cyclo[C(CH(CH3)2)CH2CH2CH(CH3)CH2CH2]* on Ru(0001) | r²SCAN+rVV10//rev-vdW-DF2 (remark: the same calculation in rev-vdW-DF2 missed its lab check; some starts fell apart, so it may be short-lived) | formation energy relative to CH4(g) and H2(g): 6.46 eV
CH3CCHC(CH)O(ads) on Mo(321) | rev-vdW-DF2 (remark: this method missed its lab check) | E_f [CH4(g)/H2O(g)/H2(g) reference]: 2.95 eV
[Rh(cyclo-CCHCHCHCH)(C2H4)2] adsorbed on the (211) surface of rhodium | optB88-vdW//rev-vdW-DF2 (remark: the same calculation in rev-vdW-DF2 missed its lab check) | formation energy relative to Rh(s), CH4(g) and H2(g): 6.71 eV
SiHCH3/CoSi2(110) with mixed Co/Si termination | optB88-vdW//rev-vdW-DF2 (remark: the same calculation in rev-vdW-DF2 missed its lab check) | E_f [CH4(g)/SiH4(g)/H2(g) reference]: -0.48 eV